{"formula": "Bi4SnTe7", "sg": "P-3m1, No. 164", "xc": "r²SCAN+rVV10", "Bi 6s PDOS per atom integrated over occupied states": 2.0, "centroid of the occupied Bi 6s PDOS (E_VBM = 0) [eV]": -10.95, "Bi 6p PDOS per atom integrated over occupied states": 2.6, "Sn 5s PDOS per atom integrated over occupied states": 1.9, "centroid of the occupied Sn 5s PDOS (E_VBM = 0) [eV]": -5.95, "Sn 5p PDOS per atom integrated over occupied states": 1.9}
{"formula": "Pb3As2Te2S4", "sg": "R-3m, No. 166", "xc": "r²SCAN+rVV10", "Pb 6s PDOS per atom integrated over occupied states": 1.9, "centroid of the occupied Pb 6s PDOS (E_VBM = 0) [eV]": -7.35, "Pb 6p PDOS per atom integrated over occupied states": 1.6, "As 4s PDOS per atom integrated over occupied states": 1.9, "centroid of the occupied As 4s PDOS (E_VBM = 0) [eV]": -10.58, "As 4p PDOS per atom integrated over occupied states": 2.8}
{"formula": "CaMgBi3", "sg": "Pbcm, No. 57", "xc": "r²SCAN+rVV10", "Bi 6s PDOS per atom integrated over occupied states": 1.9, "occupied Bi 6s band center relative to the Fermi level [eV]": -10.85, "Bi 6p PDOS per atom integrated over occupied states": 3.8, "occupied Bi 6p band center relative to the Fermi level [eV]": -2.44}
{"formula": "Tl2MoCl6", "sg": "I4/mmm, No. 139", "xc": "r²SCAN+U+rVV10", "Tl 6s PDOS per atom integrated over occupied states": 2.0, "centroid of the occupied Tl 6s PDOS (E_VBM = 0) [eV]": -3.14, "Tl 6p PDOS per atom integrated over occupied states": 0.7, "Mo 4d PDOS per atom integrated over occupied states": 4.4, "Cl 3p PDOS per atom integrated over occupied states": 5.4, "centroid of the occupied Cl 3p PDOS (E_VBM = 0) [eV]": -2.24}
{"formula": "La2Cu4InGe3", "sg": "P-4m2, No. 115", "xc": "DFT (r2SCAN)", "In 5s PDOS per atom integrated over occupied states": 1.2, "occupied In 5s band center relative to the Fermi level [eV]": -5.82, "In 5p PDOS per atom integrated over occupied states": 2.2, "occupied In 5p band center relative to the Fermi level [eV]": -3.22, "Ge 4s PDOS per atom integrated over occupied states": 1.4, "occupied Ge 4s band center relative to the Fermi level [eV]": -8.67}
{"formula": "beta-PaH3", "sg": "Pm-3n", "xc": "DFT (r2SCAN)", "Pa 6d PDOS per atom integrated over occupied states": 2.6, "occupied Pa 6d band center relative to the Fermi level [eV]": -4.60, "Pa 5f PDOS per atom integrated over occupied states": 1.8, "occupied Pa 5f band center relative to the Fermi level [eV]": -1.21, "H 1s PDOS per atom integrated over occupied states": 1.0, "occupied H 1s band center relative to the Fermi level [eV]": -5.22}
{"formula": "Rb2LiYbF6", "sg": "Fm-3m, No. 225", "xc": "DFT (r2SCAN)", "F 2p PDOS per atom integrated over occupied states": 5.7, "centroid of the occupied F 2p PDOS (E_VBM = 0) [eV]": -2.84}
{"formula": "MnCoRhAl", "sg": "F-43m, No. 216", "xc": "DFT (r2SCAN)", "Al 3p PDOS per atom integrated over occupied states": 2.5, "occupied Al 3p band center relative to the Fermi level [eV]": -3.77}
{"formula": "Sr5Ru2N7", "sg": "P-1, No. 2", "xc": "DFT (r2SCAN)", "Ru 4d PDOS per atom integrated over occupied states": 5.9, "centroid of the occupied Ru 4d PDOS (E_VBM = 0) [eV]": -4.97, "N 2p PDOS per atom integrated over occupied states": 4.3, "centroid of the occupied N 2p PDOS (E_VBM = 0) [eV]": -3.50}
{"formula": "Cs4Mg2PbSn", "sg": "Amm2, No. 38", "xc": "DFT (r2SCAN)", "Sn 5s PDOS per atom integrated over occupied states": 1.8, "centroid of the occupied Sn 5s PDOS (E_VBM = 0) [eV]": -6.34, "Sn 5p PDOS per atom integrated over occupied states": 4.1, "centroid of the occupied Sn 5p PDOS (E_VBM = 0) [eV]": -0.71}
{"formula": "ScNi5Al2", "sg": "I4/mmm, No. 139", "xc": "DFT (r2SCAN)", "Sc 3d PDOS per atom integrated over occupied states": 2.0, "occupied Sc 3d band center relative to the Fermi level [eV]": -2.46, "Ni 3d PDOS per atom integrated over occupied states": 8.9, "occupied Ni 3d band center relative to the Fermi level [eV]": -2.02, "Al 3p PDOS per atom integrated over occupied states": 2.5, "occupied Al 3p band center relative to the Fermi level [eV]": -4.45}
{"formula": "Na2NpVO6", "sg": "C2/m, No. 12", "xc": "r²SCAN+U", "Np 6d PDOS per atom integrated over occupied states": 1.7, "centroid of the occupied Np 6d PDOS (E_VBM = 0) [eV]": -4.18, "Np 5f PDOS per atom integrated over occupied states": 3.6, "centroid of the occupied Np 5f PDOS (E_VBM = 0) [eV]": -2.32, "V 3d PDOS per atom integrated over occupied states": 2.9, "centroid of the occupied V 3d PDOS (E_VBM = 0) [eV]": -3.20}